First-principles data

Calculations on the (010) surface of Hf3CoPd2Ge3 (Amm2) (17.7 Å film) with DFT (PBE) yield an electronic DOS in a window of about ±0.2 eV centered on the Fermi energy of 0.531 states/eV per atom.
With mBJ, we obtain for a chlorine substitutional on oxygen (Cl$_{O}$) in double perovskite Ba$_2$ScNbO$_6$ (#225) (8.33% Cl) a computed largest gap near E$_F$ of 3.299 eV and a computed electronic gap between occupied and empty levels of 0.000 eV.
Calculations on the (0001) facet of rhombohedral InGaO$_3$ (#148) (9.4 Å film) with SevenNet-l3i5 (machine-learned potential) yield a specific surface energy of 0.96 J/m².
With DFT (r2SCAN), we obtain for triclinic Ti$_2$Pt$_6$Si$_7$Ge (#1) (far pair) a shortest Ge···Ge pair distance d$_{min}$ of 4.150 Å.
Calculations on tetragonal B$_8$As$_4$BiSb$_3$ (#119) with PET-OMat-S (machine-learned potential) yield an isotropic aggregate V$_S$ of 3.806 km/s and a Debye temperature from elastic constants of 490.6 K.
With DFT (PBEsol), we obtain for Sc6TiAlN8 (Fm-3m) a ΔH$_f$ of -1.94 eV per atom.
Calculations on C14 CaMg$_2$ with DFT (r2SCAN) yield an electronic DOS in a window of about ±0.4 eV centered on the Fermi energy of 0.601 states/eV per atom.
Calculations on tetragonal Al$_2$AsSb (#115) with DFT (r2SCAN) yield a computed largest gap near E$_F$ of 1.081 eV and a computed electronic gap between occupied and empty levels of 1.081 eV.